| formula | system | theory | remark | energy change on moving the solute from a substitutional site in bulk WSi2 to the segregation site [eV] |
|---|---|---|---|---|
| Ti substituting for Si at the (112)[1-10] symmetric tilt grain boundary in C11b WSi2 | substituting on the most open Si site, one solute atom per 0.82 nm² | r2SCAN meta-GGA | not checked against measurements | -0.37 |